Computed values

Formula; Space group; Functional; Result; expt.
simple cubic arsenic; -; PBEsol; "density ρ 6.376 g cm⁻³; average nearest-neighbor distance 2.692 Å; cell parameter a 2.692 Å; mean distance between the arsenic site and the 6 closest atoms 2.692 Å"; As (grey, trigonal, R-3m): density = 5.73 g/cm³ (298 K)
W3ReS8; No. 187; PBE+D3(BJ); "density ρ 7.970 g cm⁻³; average nearest-neighbor distance 2.404 Å; cell parameter a 3.150 Å; unit-cell parameter c 24.10 Å; mean distance between the rhenium site and the 6 closest atoms 2.395 Å"; -